DFT results

Within r²SCAN+U, strontium lanthanum titanium oxide (Sr3LaTi4O12) [Amm2] is found to have a mean Bader charge (Sr) of 1.62 e, a mean Bader charge (La) of 2.16 e, a mean Bader charge (Ti) of 2.30 e and a mean Bader charge (O) of -1.35 e.
Within r²SCAN+U, manganese chromium oxide (Mn2CrO6) [P-31m] is found to have a mean Bader charge (Mn) of 2.02 e, a mean Bader charge (Cr) of 2.07 e and a mean Bader charge (O) of -1.02 e.
Within r²SCAN+rVV10, Ga2TeSe2 [Cc] is found to have a mean Bader charge (Ga) of 0.93 e, a mean Bader charge (Te) of -0.41 e and a mean Bader charge (Se) of -0.72 e.
intermetallic Co3Ir [I4/mmm] was studied in DFT (r2SCAN), where its mean Bader charge (Co) equals 0.29 e and its mean Bader charge (Ir) equals -0.86 e.
intermetallic MgPdGa2 [Cmcm] was studied in DFT (r2SCAN), where its mean Bader charge (Mg) equals 1.60 e, its mean Bader charge (Pd) equals -1.48 e and its mean Bader charge (Ga) equals -0.06 e.
Within DFT (r2SCAN), tantalum palladium nitride (Ta4Pd2N) [Fd-3m] is found to have a mean Bader charge (Ta) of 1.09 e, a mean Bader charge (Pd) of -1.24 e and a mean Bader charge (N) of -1.90 e.
Co3NbO8 [Cc] was studied in r²SCAN+U, where its mean Bader charge (Co) equals 1.63 e, its mean Bader charge (Nb) equals 2.87 e and its mean Bader charge (O) equals -0.97 e.
Within DFT (r2SCAN), intermetallic Ni12IrCu3 [P4/mmm] is found to have a mean Bader charge (Ni) of 0.03 e, a mean Bader charge (Ir) of -0.50 e and a mean Bader charge (Cu) of 0.04 e.
Within r²SCAN+rVV10, C34H20F4O2 [P-1] is found to have a mean Bader charge (C) of 0.11 e, a mean Bader charge (H) of 0.07 e, a mean Bader charge (O) of -1.18 e and a mean Bader charge (F) of -0.69 e.
C16H14O7 [P-1] was studied in r²SCAN+rVV10, where its mean Bader charge (C) equals 0.45 e, its mean Bader charge (H) equals 0.08 e and its mean Bader charge (O) equals -1.18 e.
Within r²SCAN+rVV10, NH4TlCl3 [P1] is found to have a mean Bader charge (Tl) of 1.06 e, a mean Bader charge (N) of -1.15 e, a mean Bader charge (H) of 0.49 e and a mean Bader charge (Cl) of -0.63 e.
C14H32N6 [P-1] was studied in r²SCAN+rVV10, where its mean Bader charge (C) equals 0.36 e, its mean Bader charge (H) equals 0.05 e and its mean Bader charge (N) equals -1.12 e.
Within DFT (r2SCAN), intermetallic ScWMn4 [F-43m] is found to have a mean Bader charge (Sc) of 1.52 e, a mean Bader charge (W) of -0.59 e and a mean Bader charge (Mn) of -0.23 e.
ScTi6Ge4 [R-3m] was studied in DFT (r2SCAN), where its mean Bader charge (Sc) equals 1.55 e, its mean Bader charge (Ti) equals 0.93 e and its mean Bader charge (Ge) equals -1.78 e.
FrCoCl3 [P63/mmc] was studied in r²SCAN+U+rVV10, where its mean Bader charge (Fr) equals 0.89 e, its mean Bader charge (Co) equals 1.26 e and its mean Bader charge (Cl) equals -0.72 e.
Within r²SCAN+rVV10, La3As2O [Pnma] is found to have a mean Bader charge (La) of 1.66 e, a mean Bader charge (As) of -1.80 e and a mean Bader charge (O) of -1.37 e.